Formula, System, Method, Remark, Result
non-crystalline InGaZnO4 formed by cooling at 270 kelvin per picosecond, metal with a share of the trapped electrons at interstitial H (charge -1; with two electrons trapped on metals), HSE06 ΔSCF on r²SCAN geometries, "not checked against measurements; a learned potential made the glass; without the cell's charged background, about 0.2 eV higher per unit of positive charge; some sites may ionize in a larger cell; some sites aren't minima in HSE06; some sites include a lasting rearrangement of the glass; most sites are probably less stable than at charge +1", "average In 3d chemical shift at 35 indium sites from the mean indium binding energy in the defect-free film -0.51 eV; In 3d binding energy minus its mean value in the defect-free film (minimum over 35 In sites) -1.08 eV; maximum ΔEB(In 3d) over 35 In-occupied sites, referenced to the mean for In in the defect-free film 0.06 eV; mean In 3d binding energy of the 15 sites bound to 3 O minus that of all In atoms in the defect-free film -0.39 eV; mean In 3d binding energy of the 15 sites bound to 4 O minus that of all In atoms in the defect-free film -0.57 eV; mean In 3d binding energy of the 4 sites bound to 5 O minus that of all In atoms in the defect-free film -0.62 eV"
gaseous SiH(NSi2H6)⁺, "doublet, cation of: (disilylamido)hydridosilicon", ωB97X-D3(BJ), -, Hirshfeld partial charge on the central silicon atom 0.69 e; Hirshfeld charge of the lone H atom attached to the central Si atom 0.03 e; Hirshfeld charge on the disilylamido ligand 0.28 e; Hirshfeld spin population on the central Si atom 0.75; Hirshfeld atomic spin population of the lone hydrogen atom on the central silicon 0.14; Hirshfeld spin population on the disilylamido ligand 0.11
amorphous SiO2 surface bearing 4.1 OH groups per nm², "reaction O-[C5H13O2Si]* + MoOCl4 → O-MoOCl3* + [C5H13O2Si]Cl at a full inhibitor layer of trimethoxy(propyl)silane (bound by Si(nPr)(OMe)3 + H* → SiC5H13O2* + CH4O; 2.8 per nm²), 1.45 nm² cell, gas at 10 Pa", transition-state theory on r²SCAN+rVV10, not checked against measurements; one patch of a glass that a learned potential made; the slab has a lower form; with estimated vibrations, "activation energy of the reaction from the adsorbed state, from the local Arrhenius slope at 400 °C 1.84 eV; log10 of the prefactor of the reaction from the adsorbed state in s⁻¹ at 400 °C 11.7; lg(k/s⁻¹) for the reaction starting from the adsorbed state, 400 °C -2.1; log10 of the reverse rate constant in s⁻¹ at 400 °C 2.7; log10 γ (γ = reaction probability per collision) at 400 °C -15.7"
wurtzite ZnO, (0001) film at -1% biaxial strain, DFT (PBEsol), the same calculation in r2SCAN+rVV10 missed its lab check, in-plane optical dielectric constant (perpendicular to c) 5.26; ε∞ parallel to c 5.37